DFT results

Compound & Space group & Case & Theory & Result \\
\hline
monoclinic MnZrO$_{4}$ (manganese zirconium oxide) & P2/c & neutral missing oxygen atom (VO) & r2SCAN & net magnetic moment of the vacancy supercell relative to the pristine supercell 0.00 μB \\
Si3(BO3)4 & I-43d & - & r2SCAN & shear modulus G 13 GPa; modulus of elasticity 33 GPa \\
monoclinic Pt$_{2}$GaGe (platinum gallium germanide) & P2$_{1}$/m & (001) surface, slab: large & BEEF-vdW, on RPBE's structures & E$_{ads}$(O) from BEEF-vdW 0.93 eV; CO adsorption energy (BEEF-vdW) -0.53 eV; difference in adsorption energies (O minus CO) at the BEEF-vdW level 1.47 eV \\
monoclinic K$_{2}$ZnZrSe$_{3}$S & Cm & - & r²SCAN+rVV10 & calculated direct band gap 0.93 eV \\
In2GeI8 & C2/m & - & G0W0@r²SCAN (with r²SCAN's spin-orbit coupling added) & calculated minimum direct band gap (G0W0+SOC) 3.01 eV; calculated G₀W₀+SOC gap difference E$_{g}$(direct) − E$_{g}$(fundamental) 0.15 eV \\
tetragonal Mo$_{3}$Ge$_{2}$Si$_{4}$ (001) & I4/mmm & - & r2SCAN & WF 4.52 eV \\
tetragonal Ba$_{8}$B$_{12}$S$_{7}$ & P4/mmm & - & r²SCAN+rVV10 & E$_{form}$ -1.39 eV per atom \\
half-Heusler ScRhTe & - & - & r²SCAN+rVV10 & compression modulus 125 GPa \\